Calculated properties

Calculations on the Si2CGe (11-20) surface [R3m, no. 160] (5.0 Å thick film) with PBE+D3(BJ) yield a work function Φ of 4.94 eV.
With GGA-PBE, we obtain for the Fe2C (001) surface [Pnnm, no. 58] (4.2 Å thick film) a work function Φ of 4.24 eV.
Calculations on the CoNiCu (11-20) surface [P3m1, no. 156] (5.0 Å thick film) with GGA-PBE yield a work function Φ of 4.41 eV.
With GGA-PBEsol, we obtain for the LuN (001) surface [Fm-3m, no. 225] (7.0 Å thick film) a work function Φ of 3.12 eV.
Calculations on the (10-10) surface of TaMoN2 [P-3m1] (10.0 Å film) with GGA-PBE yield a work function Φ of 4.20 eV.
With GGA-PBEsol, we obtain for the Zr2AlN MAX phase (10-10) surface (8.5 Å thick film) a work function Φ of 3.39 eV.
With r²SCAN, we obtain for the ThBi2 (100) surface [P4/nmm, no. 129] (11.3 Å thick film) a work function Φ of 4.07 eV.
Calculations on the orthorhombic NiGe (001) surface [Pnma, no. 62] (11.5 Å thick film) with r²SCAN yield a work function Φ of 4.53 eV.